DFT results

We ran MACE-MPA-0 (machine-learned potential) on Cs2Mg3N2Se in No. 191 and found that its Voigt–Reuss–Hill shear modulus is 4.24 GPa, its aggregate Young's modulus Y (VRH) is 11.99 GPa, its C11 is 52.02 GPa, its C12 is 49.79 GPa, its C13 is -0.41 GPa and its C33 is 32.00 GPa.